Calculated properties

C-type Y2O3, defect pair of N incorporated on the O sublattice and an O vacancy (N_{O}–V_{O})
functional: DFT (r2SCAN)
pair binding energy (> 0 is attractive) for N_{O}^{••} + V_{O}^{••} ⇌ (N_{O}-V_{O})^{••••}: -0.42 eV
pair binding energy (> 0 is attractive) for N_{O}^{×} + V_{O}^{••} ⇌ (N_{O}-V_{O})^{••}: 0.20 eV
pair binding energy (> 0 is attractive) for N_{O}′ + V_{O}^{••} ⇌ (N_{O}-V_{O})^{•}: 0.95 eV
pair binding energy (> 0 is attractive) for N_{O}′ + V_{O}^{•} ⇌ (N_{O}-V_{O})^{×}: 0.45 eV
pair binding energy (> 0 is attractive) for N_{O}′ + V_{O}^{×} ⇌ (N_{O}-V_{O})′: 0.09 eV
pair binding energy (> 0 is attractive) for N_{O}′ + V_{O}′ ⇌ (N_{O}-V_{O})′′: -0.13 eV

monoclinic HfO2 [P21/c], defect pair of Ba incorporated on the Hf sublattice and Lu incorporated on the Hf sublattice (Ba_{Hf}–Lu_{Hf})
functional: hybrid DFT (HSE06)
remark: the host may rearrange around Ba_Hf–Lu_Hf(0); the host may rearrange around Ba_Hf(0)
pair binding energy (> 0 is attractive) for neutral pair from neutral constituents: 0.66 eV

bixbyite In2O3, defect pair of Ga incorporated on the In sublattice and an In vacancy (Ga_{In}–V_{In})
functional: PBE0
remark: the host may rearrange around Ga_In–v_In(+1); the host may rearrange around v_In(+1)
pair binding energy (> 0 is attractive) for Ga_{In}^{×} + V_{In}^{•} ⇌ (Ga_{In}-V_{In})^{•}: 0.43 eV

InGaZnO4 [P2/m], Al on Ga's site next to a vacancy of Ga, an ordered alloy
functional: hybrid DFT (HSE06)
remark: the host may rearrange around Al_Ga–v_Ga(0); Al_Ga–v_Ga can rearrange into a lower defect; the host may rearrange around v_Ga(0); v_Ga can rearrange into a lower defect
pair binding energy (> 0 is attractive) for p-type limit, EF = Ev: 0.04 eV
pair binding energy (> 0 is attractive) for EF = Ev + Eg/2: 0.04 eV
pair binding energy (> 0 is attractive) for neutral pair from neutral constituents: 0.04 eV